Formula & Symmetry & Functional & Field gradient Vzz (Pb) [×10²¹ V/m²] & Field gradient's asymmetry (Pb) & Field gradient Vzz (Mg) [×10²¹ V/m²] & Field gradient's asymmetry (Mg) & Quadrupole coupling size (Mg) [MHz] & Highest NQR line (Mg) [MHz] \\
\hline
monoclinic PbMgS$_2$O$_8$ & C2/m & r²SCAN & -16.9 & 0.00 & -0.88 & 0.02 & 4.25 & 1.28 \\